Simulation summary

formula  method  calculated direct band gap [eV]  experiment
paraelectric lithium tantalate  HSE06@PBE  5.207  LiTaO3 (R3c): smallest direct gap = 4.9 eV (298 K)